Formula  Theory  Hirshfeld charge on the Co in the first reactant [e]  C-H distance (reacting bond in the second reactant) [Å]  C-H Mayer bond order (reacting bond in the second reactant)  Hirshfeld charge on the C in the second reactant [e]
bimolecular oxidative-addition reaction between CoCl$_2$(g) and CH$_4$(g) producing CoH(CH$_3$)Cl$_2$(g)  ωB97X-D3(BJ)  0.44  1.10  1.00  -0.17